First-principles data

Crystal; Symmetry; Case; Functional; Result
ordered SrZr₀.₅Ti₀.₅O₃; #123; -; MACE-MPA-0 (machine-learned potential); atomic volume 13.5 A^3/atom
Ge₂InSbTe₅; #164; +1.6% (0001) biaxial strain; rev-vdW-DF2; "density of states N(E) averaged over approximately EF ± 0.4 eV 0.250 states/eV per atom; E_strain 3.380 meV atom⁻¹; average of the two in-plane principal stresses (tension taken as positive) 1.132 GPa"
Mn₂ZnSe₄; #227; +1.5% axial strain in the [001] direction; DFT (PBEsol); "max. atomic spin moment ms 3.537 μB; E_strain 0.290 meV atom⁻¹; σ_uniaxial (tensile > 0) 0.481 GPa"
Nb₂Sr₃S₇; #12; -; PET-OMat-S (machine-learned potential); atomic volume 24.0 A^3/atom